DFT results

Compound	Symmetry	System	Functional	Remark	Formation energy [eV]
NiCu2Al	I-4m2	neutral Al-on-Ni antisite, 32-atom cell, from the pure elements	HSE06 hybrid DFT	doubtful: it includes the strain energy of another functional's geometry	0.43
Y3Zn2Ga	P4/mmm	O_{i}⁰ defect, 24-atom supercell, referenced to the pure elements	SevenNet-0 (machine-learned potential)	-	-4.09
CaLaCuSe2Te	Cmcm	Cu_{Te}⁰ defect, 36-atom supercell, referenced to the pure elements	HSE06 hybrid DFT	doubtful: it includes the strain energy of another functional's geometry	4.25
RhCu2Zn5	C2/m	V_{Rh}⁰ defect, 32-atom supercell, referenced to the pure elements	DFT (PBEsol)	-	1.70
MgY2In9	P4/mmm	V_{In}⁰ defect (site 1 of 4), 24-atom supercell, referenced to the pure elements	HSE06 hybrid DFT	doubtful: it includes the strain energy of another functional's geometry	0.46
NbWS4	P1	V_{W}⁰ defect, 36-atom supercell, referenced to the pure elements	SG4	doubtful: it includes the strain energy of another functional's geometry	6.28
BaSnO3	P4/mmm	V_{O}⁰ defect (site 2 of 2), biaxially strained by -3% in the (001) plane, supercell of 30 atoms, pure-element chemical potentials	DFT (PBEsol)	-	4.34
Ti5Al2N3	R-3m	Al_{N}⁰ defect (site 1 of 2), 40-atom supercell, referenced to the pure elements	HSE06 hybrid DFT	doubtful: it includes the strain energy of another functional's geometry	8.69